Simulation summary

Compound & Space group & Case & Functional & Result \\
\hline
marcasite-type iron diphosphide & Pnnm & - & r2SCAN & lattice thermal conductivity in its best direction at 300 K by the Boltzmann equation in r2SCAN 88.93 W/(m K); free path beyond which half of the heat is carried at 300 K by the Boltzmann equation in r2SCAN 65.4 nm; mean lattice thermal conductivity with one isotope of each element at 300 K by the Boltzmann equation in r2SCAN 82.56 W/(m K) \\
KMgAs & P4/nmm & - & r2SCAN & lattice thermal conductivity in its best direction at 300 K by the Boltzmann equation in r2SCAN 5.76 W/(m K); free path beyond which half of the heat is carried at 300 K by the Boltzmann equation in r2SCAN 22.1 nm; mean lattice thermal conductivity with one isotope of each element at 300 K by the Boltzmann equation in r2SCAN 4.54 W/(m K); share of the heat-carrying phonons' scattering that is by four-phonon collisions at 300 K by the Boltzmann equation in r2SCAN 12 %; lattice thermal conductivity along a at 300 K by the Boltzmann equation in r2SCAN 5.76 W/(m K); lattice thermal conductivity along b at 300 K by the Boltzmann equation in r2SCAN 5.76 W/(m K) \\
Na$_{4}$BeAs$_{2}$ & R-3m & temperature: 300 & r2SCAN+rVV10 & lattice thermal conductivity in its best direction at 300 K by the Boltzmann equation in r2SCAN 2.47 W/(m K); lattice thermal conductivity in its worst direction at 300 K by the Boltzmann equation in r2SCAN 2.10 W/(m K); ratio of the best direction's lattice thermal conductivity to the worst's at 300 K by the Boltzmann equation in r2SCAN 1.18; mean lattice thermal conductivity with one isotope of each element at 300 K by the Boltzmann equation in r2SCAN 2.35 W/(m K); mean width of the phonons, as a share of their frequency, at 300 K by the Boltzmann equation in r2SCAN 3.1 %; free path beyond which half of the heat is carried at 300 K by the Boltzmann equation in r2SCAN 18.3 nm \\